{"compound": "Sc3Ru2Zn4", "space_group": "C2/m", "method": "HSE06", "computed band gap [eV]": 0.00}
{"compound": "UAgCu4", "space_group": "F-43m", "method": "HLE17", "remark": "not the ground state", "density of states within about 0.2 eV of the Fermi level [states/eV per atom]": 0.596, "spin polarisation near the Fermi level [%]": 3.98, "largest spin moment on one atom [μB]": 2.956}
{"compound": "Na2TaVS4", "space_group": "P-6", "method": "r2SCAN", "mean electron effective mass [m_e]": 0.64}
{"compound": "GaAlSe3", "space_group": "Cmc2_1", "method": "r²SCAN+D3(BJ)", "longest distance from Al to its first shell of neighbours [Å]": 2.635}
{"compound": "Mn3CoFe6Ni6", "space_group": "I4mm", "method": "r2SCAN", "density of states within about 0.4 eV of the Fermi level [states/eV per atom]": 0.661, "spin polarisation near the Fermi level [%]": -50.36, "largest spin moment on one atom [μB]": 3.608}
{"compound": "CoPt12Pd3", "space_group": "P4/mmm", "method": "vdW-DF", "density of states within about 0.4 eV of the Fermi level [states/eV per atom]": 1.418, "spin polarisation near the Fermi level [%]": -12.70, "largest spin moment on one atom [μB]": 2.037}
{"compound": "Co6NiPd", "space_group": "Pm", "method": "PBEsol+DMFT", "computed band gap [eV]": 0.00}
{"compound": "Ge3SeTe2", "space_group": "Pmmn", "method": "PBEsol", "lattice constant a [Å]": 4.103, "lattice constant b [Å]": 12.28, "lattice constant c [Å]": 5.854, "density [g/cm³]": 6.213, "mean distance to the nearest neighbour [Å]": 2.779}
{"compound": "VPO5", "space_group": "P4/nmm", "system": "started as P4/n", "method": "PBEsol", "shear modulus (Hill average) [GPa]": 33.12, "Young's modulus (Hill average) [GPa]": 81.77, "elastic constant C11 [GPa]": 256.7, "elastic constant C12 [GPa]": 86.53, "elastic constant C13 [GPa]": 15.91}
{"compound": "Cu2Mn2TeO6", "space_group": "C2/m", "method": "SOGGA", "remark": "not the ground state", "net magnetic moment [μB/atom]": 0.73}
{"compound": "HgO", "space_group": "Pm-3m", "system": "on the lattice of CdO", "method": "PBEsol+SOC", "density of states within about 0.2 eV of the Fermi level [states/eV per atom]": 0.490, "mean Fermi velocity [10⁵ m/s]": 2.025}
{"compound": "TaMo8", "space_group": "I4/mmm", "system": "at 6 GPa", "method": "r2SCAN", "remark": "doubtful: the k-mesh, or the interpolation on it, may be too coarse", "density of states within about 0.2 eV of the Fermi level [states/eV per atom]": 0.512}
{"compound": "C14H10N4O4", "space_group": "P-1", "system": "at 1.5 GPa", "method": "rVV10", "mean electron effective mass [m_e]": 3.04}
{"compound": "Ni5Si", "space_group": "P-62m", "system": "+2.25% uniaxial strain along [11-20]", "method": "PBEsol", "volume [Å³/atom]": 10.4}
{"compound": "Ni6In2BiSb", "space_group": "P-6m2", "method": "revTPSS", "computed band gap [eV]": 0.00}
{"compound": "LiIBr2", "space_group": "R-3m", "method": "SCAN", "hole mass (harmonic mean over directions) [m_e]": 1.097}